At the rVV10 level, ordered LaTe0.25Se0.75At (No. 8) shows a mean atomic volume of 40 A^3/atom.
At the HISS level, ZnSm2Y (P4mm) (on the lattice of MgSm2Y) shows a density of states within about 0.2 eV of the Fermi energy of 0.705 states/eV per atom, a spin polarization near EF of 7.82 % and a maximum atom-resolved spin moment of 6.365 μ_B.
At the DFT-r2SCAN level, La3HfSc2Ga6 (No. 65) shows a mean atomic volume of 22 A^3/atom.
According to DFT-r2SCAN, CoNi3V2Si6 (No. 42) has a crystal density of 5.338 g cm⁻³, an average nearest-neighbor distance ⟨dNN⟩ of 2.317 Å, a lattice parameter a of 7.585 Å, a cell length b of 7.597 Å, a length of lattice vector c of 10.91 Å and an average distance between Co and its 8 nearest neighbours of 2.320 Å.
At the SOGGA11-X level, NaSe (No. 194) shows a calculated energy band gap of 3.3 eV.
According to MACE-MPA-0 (machine-learned potential), CoNiCu (No. 44) has a bulk modulus B0 of 174 GPa.
According to MS-B86bl, ordered Ta1.5Nb0.5Mo (No. 123) has a density of states within about 0.2 eV of the Fermi energy of 0.933 states/eV per atom.
At the revPBE0 level, ordered Ga0.25Sc0.25In0.5N (No. 65) shows a calculated energy band gap of 2.6 eV.
According to DFT-PBEsol, TbRu2B2 (No. 139) (ε_[110] = -1.5%, uniaxial) (remark: without LO-TO splitting) has a highest-frequency Γ mode without LO–TO splitting of 564 1/cm.
At the Stillinger-Weber (force field) level, ordered ZnS0.75Te0.125Se0.125 (No. 6) shows a lowest optical-branch frequency at the BZ center (negative for an imaginary mode) of 82.74 1/cm.
According to DFT-r2SCAN, RuB2 (Pmmn) (+0.5% biaxial strain in the (010) plane) has a density of states within about 0.2 eV of the Fermi energy of 0.198 states/eV per atom, a direction-averaged ωp of 3.620 eV, a ρ × λ (directional average) of 19.68 10⁻¹⁶ Ω m², an E_strain of 0.895 meV atom⁻¹ and an avg. in-plane stress (+ = tension) of 3.104 GPa.
At the PET-MAD-S 1.6 (machine-learned potential) level, Ta2ZrN3 (P63/mmc) shows a mean atomic volume of 11 A^3/atom.
According to DFT (LDA), BaSi6N8O (No. 44) has a calculated lowest direct band-gap energy E_dir of 4.292 eV.
At the PET-MAD-S 1.6 (machine-learned potential) level, V5Ag (Cmmm) shows a formation enthalpy of 0.2 eV/atom.
According to DFT-HSE06, Cd5ZnSe2S2Te2 (No. 8) has a formation enthalpy of -0.7 eV/atom.
According to PET-MAD-S 1.6+D3(BJ) (machine-learned potential), Cd4Mg3Se2Te5 (No. 160) (remark: without LO-TO splitting) has a highest-frequency Γ mode without LO–TO splitting of 309 1/cm.